DFT results

| crystal | space group | functional | E_form [eV atom⁻¹] |
|---|---|---|---|
| NbSi5C6 | No. 156 | r2SCAN | -0.20 |